At the PET-OMat-S (machine-learned potential) level, Al$_4$Ga$_4$N$_7$As in Pm, no. 6 shows an average volume per atom of 12.4 Å^3/atom. According to GGA-PBEsol, Fe$_2$Mn in Fmmm, no. 69 (-1.5% biaxial strain in the (001) plane) has a unit-cell edge length a of 2.719 Å, a length of lattice vector b of 3.853 Å, a c lattice constant of 12.02 Å, a theoretical density of 8.792 g/cm3, a mean nearest-neighbour (NN) spacing of 2.358 Å and a minimum distance from Mn to its nearest neighbors of 2.358 Å. According to PET-OMAD-S+D3(BJ) (machine-learned potential), AlRbSiO$_4$ in P6$_3$, no. 173 has an average volume per atom of 14.7 Å^3/atom. At the SevenNet-0 (machine-learned potential) level, ZnSmSi in P4/nmm, no. 129 (-3% uniaxial strain along [100]) shows a strain energy per atom of 2.961 meV/atom and a uniaxial stress (tension positive) of -1.558 GPa. At the rev-vdW-DF2 level, a sheet of GeSb2Te4 (remark: doubtful) shows a CBM effective mass of 0.09 mₑ. According to HSE, 2H-SiGe (+3% biaxial strain in the (0001) plane) has a theoretical band gap of 0.55 eV. As measured, Si0.5Ge0.5 (alloy, amorphous) has an optical gap of 1.45 eV (film, hydrogenated a-Si,Ge:H, about 50 at.% Ge, glow discharge, Tauc plot). According to SevenNet-0 (machine-learned potential), Hg$_4$CdS$_5$ in R3m, no. 160 has a bulk modulus B of 46 GPa. At the GGA-PBE level, NbMnSe$_4$ in P$\bar{6}$m2, no. 187 shows a net spin moment of 0.46 μ_B/atom. At the GGA-PBEsol level, PbCuO$_2$ in P4mm, no. 99 (at 3 GPa) shows an average volume per atom of 13.6 Å^3/atom. According to GGA-PBE, Pt$_2$Si$_3$ in P6$_3$/mmc, no. 194 has a formation energy per atom of -0.52 eV per atom. According to GGA-PBE, PtIrTi$_2$Si$_4$ in Pm, no. 6 (+0.5% uniaxial strain along [010]) has a theoretical band gap of 0.00 eV. At the PET-OMat-S (machine-learned potential) level, BiAgO$_2$ in C2/m, no. 12 shows an average volume per atom of 19.0 Å^3/atom.